Calculated properties

A (100) film of FeCo4Ge (about 15 Å thick (on the ordered crystal's own axes), with Ir for the outermost Co) was studied in r2SCAN (remark: doubtful), where its work function Φ equals 5.09 eV. Mo₆CuPt [No. 200] was studied in r2SCAN, where its V/N equals 15.1 A^3/atom. A (10-10) film of Co3AuSn2 (about 11 Å thick (on the ordered crystal's own axes), with Bi for the outermost Sn) was studied in r2SCAN, where its D(E) averaged from about 0.2 eV below to about 0.2 eV above EF equals 0.458 states/eV per atom, its spin polarisation near the Fermi level equals -39.52 % and its largest atomic spin magnetic moment equals 1.933 Bohr magnetons. Within r2SCAN, the (11-20) surface of Co2NiCu [R3m] (7.4 Å film) (remark: doubtful: it includes the strain energy of another functional's geometry) is found to have a specific surface energy of 2.37 J/m^2. A neutral phosphorus-on-arsenic antisite (P_As) (site 4 of 4) in Al₄B₃P₃As₄ [No. 160] (vs. pure elements, 56 atoms/cell) was studied in HSE06 (remark: doubtful: it includes the strain energy of another functional's geometry), where its ΔEf equals -0.60 eV. Ba₂CdPoO₆ [No. 225] was studied in HSE06, where its theoretical maximum bandgap in the neighbourhood of the Fermi energy equals 1.520 eV and its theoretical E_gap (HOMO-LUMO) equals 1.106 eV. Within GW (G₀W₀@PBEsol), Rb₂Ni₃S₄ [No. 69] is found to have a theoretical maximum bandgap in the neighbourhood of the Fermi energy of 1.661 eV and a theoretical E_gap (HOMO-LUMO) of 1.661 eV. A (101̄0) thin film of MgSc₃In₂ (thickness ≈ 9 Å, indexed as {211} in the underlying cubic cell, Ga substituted for the outermost In) was studied in r2SCAN, where its D(E) averaged from about 0.2 eV below to about 0.2 eV above EF equals 0.906 states/eV per atom.